PET-OMat-S (machine-learned potential) run on AsBiK2S6Sn in P3, no. 143 finished: mean atomic volume = 27.8 A^3/atom
DFT-PBE run on Ni2AgSn in Fm-3m finished: enthalpy of formation = 0.02 eV atom⁻¹